Computed values

According to DFT (r2SCAN), BaSrAuGe3 in Fmmm, No. 69 has a Ba 5p orbital occupancy per atom of 6.0, a centre of gravity of the occupied Ba 5p states with respect to the Fermi energy of -13.60 eV, an Au 5d orbital occupancy per atom of 9.7, a centre of gravity of the occupied Au 5d states with respect to the Fermi energy of -5.07 eV, a Ge 4s orbital occupancy per atom of 1.5 and a centre of gravity of the occupied Ge 4s states with respect to the Fermi energy of -8.72 eV.

At the DFT (r2SCAN) level, ScHfP2 in I41/amd, No. 141 shows a Sc 3d orbital occupancy per atom of 1.9, a centre of gravity of the occupied Sc 3d states with respect to the Fermi energy of -3.36 eV, a Hf 5d orbital occupancy per atom of 3.0, a P 3p orbital occupancy per atom of 3.9 and a centre of gravity of the occupied P 3p states with respect to the Fermi energy of -3.88 eV.

According to DFT (r2SCAN), La3Co7B2 in C2/m, No. 12 has a La 5d orbital occupancy per atom of 2.6, a centre of gravity of the occupied La 5d states with respect to the Fermi energy of -2.44 eV, a La 4f orbital occupancy per atom of 0.3, a centre of gravity of the occupied La 4f states with respect to the Fermi energy of -1.55 eV, a Co 3d orbital occupancy per atom of 7.8 and a centre of gravity of the occupied Co 3d states with respect to the Fermi energy of -1.97 eV.

At the r2SCAN+rVV10 level, AgBi6S9 in C2/m, No. 12 shows an Ag 4d orbital occupancy per atom of 9.8, a centre of gravity of the occupied Ag 4d states with respect to the Fermi energy of -4.14 eV, a Bi 6s orbital occupancy per atom of 1.9, a centre of gravity of the occupied Bi 6s states with respect to the Fermi energy of -11.51 eV, a Bi 6p orbital occupancy per atom of 2.3 and a S 3p orbital occupancy per atom of 4.7.

At the DFT (r2SCAN) level, MnRhZnGa in F-43m, No. 216 shows a Ga 4s orbital occupancy per atom of 1.3, a centre of gravity of the occupied Ga 4s states with respect to the Fermi energy of -7.68 eV, a Ga 4p orbital occupancy per atom of 2.8 and a centre of gravity of the occupied Ga 4p states with respect to the Fermi energy of -3.91 eV.

At the r2SCAN+rVV10 level, Cs4RbKAs2 in P-6m2, No. 187 shows an As 4s orbital occupancy per atom of 1.8, an arsenic 4s band centre (filled states only, valence band top at zero) of -8.40 eV, an As 4p orbital occupancy per atom of 4.8 and an arsenic 4p band centre (filled states only, valence band top at zero) of -0.42 eV.

At the DFT (r2SCAN) level, La8Ag2Au in C2/m, No. 12 shows a La 5d orbital occupancy per atom of 2.3, a centre of gravity of the occupied La 5d states with respect to the Fermi energy of -1.15 eV, a La 4f orbital occupancy per atom of 0.1, a centre of gravity of the occupied La 4f states with respect to the Fermi energy of -1.02 eV, an Ag 4d orbital occupancy per atom of 9.7 and a centre of gravity of the occupied Ag 4d states with respect to the Fermi energy of -5.20 eV.

According to DFT (r2SCAN), K2SnTeO6 in R3, No. 146 has a Te 5s orbital occupancy per atom of 0.7, a tellurium 5s band centre (filled states only, valence band top at zero) of -8.78 eV, a Te 5p orbital occupancy per atom of 1.3, a tellurium 5p band centre (filled states only, valence band top at zero) of -4.47 eV, an O 2p orbital occupancy per atom of 5.1 and an oxygen 2p band centre (filled states only, valence band top at zero) of -1.69 eV.